SevenNet-0 (machine-learned potential) predicts that Ag1 Li2 P1 S3 Se1 in Cm has a Hill shear modulus of 9.62 GPa, a Young's modulus (Voigt–Reuss–Hill average) of 26.01 GPa, a frequency of the highest optical mode at Γ in the computed cell of 443.6 cm-1, a ΔH_mix relative to Li₂AgPS₄ (I4̄2m) and Li₂AgPSe₄ (I4̄2m) of 1.827 meV atom⁻¹, a polycrystalline Poisson's ratio ν (Hill average) of 0.352 and a longitudinal wave speed cL in a polycrystal of 3.642 km/s.
PET-OMAD-S (machine-learned potential) predicts that Mg2SnSiO6 in R3 has a Hill shear modulus of 96.55 GPa, a Young's modulus (Voigt–Reuss–Hill average) of 242.1 GPa, a frequency of the highest optical mode at Γ in the computed cell of 690.3 cm-1, a ΔH_mix relative to MgSiO₃ (R3̄) and MgSnO₃ (R3̄) of 31.48 meV atom⁻¹, a polycrystalline Poisson's ratio ν (Hill average) of 0.254 and a longitudinal wave speed cL in a polycrystal of 7.782 km/s.